DFT results

DFT (PBEsol) gives neutral Al on the In site (site 2 of 6) in In₃AlNP₃ (space group Cm) (48-atom simulation cell, with respect to the elemental phases) an E_f of -0.98 eV.

r2SCAN meta-GGA gives Mg-site Li in Mg₂PdBi (space group P4/mmm) (sublattice concentration 1/16) a substitutional energy of -0.06 eV.

DFT (PBEsol) predicts that the (110) surface of Tl3In2I5 (space group C2/m) (9.2 Å film) has an IP of 5.02 eV.

r2SCAN meta-GGA gives the CaHf₄Zn₅(110) surface (space group P4/mmm) (4.7 Å thin film) a specific surface energy of 1.58 J m⁻².

PET-OMat-S (machine-learned potential) gives Ca2RhAl3 (space group P63/mmc) a lowest zone-center optical phonon frequency (negative if imaginary) of 101.3 cm⁻¹.

mTASK predicts that the LaIrZn(100) surface (space group Pnma) (10.6 Å thin film) has a work function φ of 3.37 eV.

r2SCAN meta-GGA gives the (010) surface of Ca3YHf2As6 (space group C2/m) (17.8 Å film) a ⟨dNN⟩ of 2.744 Å, a film thickness t from the outermost nuclear positions of 16.58 Å and a min. internuclear distance of 2.553 Å.

HSE06 hybrid DFT gives cuprite (cuprous oxide) a calculated band gap of 2.08 eV. Measurements on Cu2O (Pn-3m) find a band gap of 2.0 eV (bulk).

MACE-MPA-0 (machine-learned potential) predicts that ordered Y₂OI₀.₅Br₁.₅ (space group Cm) (remark: doubtful: it includes the strain energy of another functional's geometry) has a formation energy of -2.29 eV atom⁻¹.

HISS predicts that the (11-20) surface of ZrTa3Al2C2 (space group P3m1) (4.7 Å film) has a density of electronic states g(E) within roughly 0.2 eV on either side of the Fermi level of 0.386 states/eV per atom.

PBEsol+D3 gives an ultrathin sheet of Te₂SeO₇ (space group Pmn2₁) (2L) a CBM effective mass of 1.50 mₑ.

DD-r²SCANH predicts that a neutral Ba vacancy defect in Ba₂Zr₃O₈ (space group C2/m) (26-atom supercell) (remark: doubtful) has a calculated max. energy gap near EF of 3.276 eV.